Computed values

DFT-r2SCAN gives ordered Cd<sub>0.5</sub>Zn<sub>0.5</sub>S (space group I-42d, No. 122) a mean phonon frequency ⟨ω⟩ for Cd atoms of 101 cm-1, a mean phonon frequency ⟨ω⟩ for Zn atoms of 146 cm-1 and a mean phonon frequency ⟨ω⟩ for S atoms of 262 cm-1.

DFT-r2SCAN gives SrIrIn<sub>2</sub> (space group Cmcm, No. 63) a mean phonon frequency ⟨ω⟩ for Sr atoms of 108 cm-1, a mean phonon frequency ⟨ω⟩ for Ir atoms of 94 cm-1 and a mean phonon frequency ⟨ω⟩ for In atoms of 112 cm-1.

r2SCAN+U predicts that FeZrF<sub>6</sub> (space group P-1, No. 2) has a mean phonon frequency ⟨ω⟩ for Fe atoms of 218 cm-1, a mean phonon frequency ⟨ω⟩ for Zr atoms of 241 cm-1 and a mean phonon frequency ⟨ω⟩ for F atoms of 269 cm-1.

r2SCAN+rVV10 predicts that ordered Mg<sub>0.2</sub>Cd<sub>0.8</sub>Se (space group I-4, No. 82) has a mean phonon frequency ⟨ω⟩ for Mg atoms of 250 cm-1, a mean phonon frequency ⟨ω⟩ for Cd atoms of 99 cm-1 and a mean phonon frequency ⟨ω⟩ for Se atoms of 146 cm-1.

r2SCAN+U gives La<sub>2</sub>CoInO<sub>6</sub> (space group P2<sub>1</sub>/c, No. 14) a mean phonon frequency ⟨ω⟩ for La atoms of 132 cm-1, a mean phonon frequency ⟨ω⟩ for Co atoms of 320 cm-1, a mean phonon frequency ⟨ω⟩ for In atoms of 192 cm-1 and a mean phonon frequency ⟨ω⟩ for O atoms of 400 cm-1.

r2SCAN+U predicts that MgVO<sub>3</sub> (space group Cmcm, No. 63) has a mean phonon frequency ⟨ω⟩ for Mg atoms of 344 cm-1, a mean phonon frequency ⟨ω⟩ for V atoms of 382 cm-1 and a mean phonon frequency ⟨ω⟩ for O atoms of 450 cm-1.

DFT-r2SCAN gives AgO (space group P2<sub>1</sub>/c, No. 14) an average phonon frequency ⟨ω⟩ of 272 cm-1, a Debye temperature from the mean phonon frequency of 522 K, a widest phononic band gap of 0 cm-1, a zero-point energy of 50.6 meV/atom and an isochoric specific heat capacity (298 K) of 0.336 J/g·K.

r2SCAN+rVV10 gives Hg<sub>2</sub>SO<sub>4</sub> (space group P2/c, No. 13) a mean phonon frequency ⟨ω⟩ for Hg atoms of 76 cm-1, a mean phonon frequency ⟨ω⟩ for S atoms of 659 cm-1 and a mean phonon frequency ⟨ω⟩ for O atoms of 494 cm-1.

DFT-r2SCAN predicts that Sc9Al3N2 (space group P-3m1) has a mean phonon frequency ⟨ω⟩ for Sc atoms of 201 cm-1, a mean phonon frequency ⟨ω⟩ for Al atoms of 229 cm-1 and a mean phonon frequency ⟨ω⟩ for N atoms of 449 cm-1.

r2SCAN+rVV10 gives PS<sub>2</sub> (space group C2, No. 5) a mean phonon frequency ⟨ω⟩ for P atoms of 295 cm-1 and a mean phonon frequency ⟨ω⟩ for S atoms of 241 cm-1.

DFT-r2SCAN predicts that TbNiIn2 (space group Cmcm) has a mean phonon frequency ⟨ω⟩ for Tb atoms of 93 cm-1, a mean phonon frequency ⟨ω⟩ for Ni atoms of 155 cm-1 and a mean phonon frequency ⟨ω⟩ for In atoms of 119 cm-1.

DFT-r2SCAN gives ordered ZnSe<sub>0.75</sub>S<sub>0.25</sub> (space group P-43m, No. 215) a mean phonon frequency ⟨ω⟩ for Zn atoms of 147 cm-1, a mean phonon frequency ⟨ω⟩ for Se atoms of 164 cm-1 and a mean phonon frequency ⟨ω⟩ for S atoms of 263 cm-1.